| Compound | Space group | System | Method | Remark | Hf 4f core-level shift relative to the perfect crystal [eV] | Initial-state contribution to the Hf 4f core-level shift relative to the perfect crystal [eV] | Final-state term of the Hf 4f CLS (referenced to the defect-free bulk) [eV] |
|---|---|---|---|---|---|---|---|
| monoclinic HfO2 | P2_1/c | C_O–C_O complex, charge +2, on the O site with 3 Hf at 2.04 to 2.14 Å, atom: Hf with 5 O at 2.03 to 2.12 Å and 2 C at 2.34 to 2.35 Å, 2.3 Å from the defect | r2SCAN ΔSCF | such values missed their lab check, which had only other elements; the frozen core may make Hf's shifts 10 to 20% too large | 0.53 | 0.62 | -0.09 |